First-principles data

[r2SCAN meta-GGA] Ni5Y2Si4 (space group Fmmm, #69): average interband ε₂ between 800 and 2500 nm = 31
[r2SCAN meta-GGA] LaCa2SbN (space group P4/mmm, #123): average interband ε₂ between 800 and 2500 nm = 7.1
[r2SCAN meta-GGA] V3As2 (space group P4/m, #83): average interband ε₂ between 800 and 2500 nm = 32
[r2SCAN meta-GGA] Al2Pt9Hf (space group P4/mmm, #123): average interband ε₂ between 800 and 2500 nm = 26